[DFT-PBE] gallium scandium aluminum nitride (Ga3ScAl2N6) [#157], (10-10)-oriented surface, t_film = 14.5 Å: electron affinity = 3.4 eV
[RPBE] Fe2CoPt2Mn3 [C2/m]: density of states within about 0.4 eV of the Fermi energy = 1.122 states/eV per atom, near-EF spin polarization = -28.77 %, max. atomic spin moment ms = 3.362 μ_B